Computed values

| Compound | Theory | Remark | Result |
|---|---|---|---|
| SiC adsorbed on the Al/Sc-terminated Al$_{3}$Sc(111) surface | rev-vdW-DF2 | - | shortest bond from adsorbate C to surface Al 2.00 Å; shortest bond from adsorbate C to surface Sc 2.12 Å; shortest bond from adsorbate Si to surface Al 2.58 Å; C-Si bond length within the adsorbate 1.85 Å |
| CHCHC on Al-terminated RuAl(100) | rev-vdW-DF2 | - | shortest bond from adsorbate C to surface Al 1.95 Å; shortest bond from adsorbate C to surface Ru 2.52 Å; C-C bond length within the adsorbate 1.40 Å; C-H bond length within the adsorbate 1.10 Å |
| CH$_{3}$CCHC* on Al-terminated θ-CuAl$_{2}$(001) | rev-vdW-DF2 | the surface itself rearranges | shortest bond from adsorbate C to surface Al 1.99 Å; longest C-C bond length within the adsorbate 1.51 Å; C-H bond length within the adsorbate 1.10 Å |
| Al-terminated Al$_{3}$Ti(110) slab with adsorbed cyclo[CH$_{2}$CH$_{2}$CH$_{2}$CH$_{2}$CH$_{2}$CH] | rev-vdW-DF2 | - | shortest bond from adsorbate C to surface Al 2.05 Å; C-C bond length within the adsorbate 1.53 Å |